First-principles data

## galena (PbS) [Fm-3m], interstitial Cu
DD-RSH-CAM results
dNN(Cu–S) at q = +1: 2.44 Å